{"compound": "Pt2Hf3Sc", "system": "slab model of the (110) surface, about 8 Å thick, orientation given in the ordered crystal's axes, with yttrium in place of the outermost scandium", "method": "mBEEF", "computed Eg [eV]": 0.0}
{"compound": "CaFeO2Cl", "space_group": "C2/m", "system": "(100) surface, 9.4 Å film", "method": "r2SCAN meta-GGA", "remark": "not the ground state", "computed Eg [eV]": 0.3}
{"compound": "BaPbMgN6Ge6O6", "space_group": "R3", "method": "DFT-LDA", "computed Eg [eV]": 2.7}
{"compound": "In2Ti3", "space_group": "R-3m", "system": "(10-11) face, 3.9 Å thick film", "method": "HISS", "computed Eg [eV]": 0.0}
{"compound": "Mo2VNbB4", "space_group": "Amm2", "system": "(0 1 0) face, 6.3 Å thick film", "method": "HSE06 hybrid DFT", "computed Eg [eV]": 0.0}
{"compound": "Y3Ag8", "system": "(001) film, about 11 Å thick ({210} on the underlying cubic axes), with Cu for the outermost Ag", "method": "HSE12s", "computed Eg [eV]": 0.0}
{"compound": "Zn3Hg2SeTe4", "space_group": "R3m", "system": "(11-20) face, 8.7 Å thick film", "method": "HSE06 hybrid DFT", "computed Eg [eV]": 1.8}
{"compound": "Sn2CuAg8", "space_group": "C2/m", "method": "HSEsol", "computed Eg [eV]": 0.0}
{"compound": "MoW3V3", "space_group": "P-1", "system": "(0 0 1) face, 12.1 Å thick film", "method": "DFT-LDA", "computed Eg [eV]": 0.0}
{"compound": "GaInTi4", "space_group": "C2/m", "method": "HSE06 hybrid DFT", "computed Eg [eV]": 0.0}
{"compound": "RbLiCdTe2", "space_group": "I-4m2", "method": "HSE06 hybrid DFT", "computed Eg [eV]": 2.3}
{"compound": "VTi3C2P2", "space_group": "P3m1", "system": "(11-20) face, 7.8 Å thick film", "method": "HSE06 hybrid DFT", "computed Eg [eV]": 0.0}
{"compound": "CaNiPN", "system": "(100) film, about 7 Å thick (on the ordered crystal's own axes)", "method": "HSE06 hybrid DFT", "computed Eg [eV]": 0.0}
{"compound": "AlCaGeO4F", "space_group": "C2/c", "method": "PBE0", "computed Eg [eV]": 6.9}
{"compound": "CaBiO2I", "space_group": "Cmcm", "system": "(110) surface, 20.9 Å film", "method": "HSE06 hybrid DFT", "computed Eg [eV]": 3.9}
{"compound": "AgYMg4", "space_group": "Pmma", "method": "GGA-PBEsol", "computed Eg [eV]": 0.0}